DFT results

[optB86b-vdW] RuRh (P4/mmm) (remark: doubtful): energy of mixing from Rh and Ru in the Fm-3m structure = -4.789 meV/atom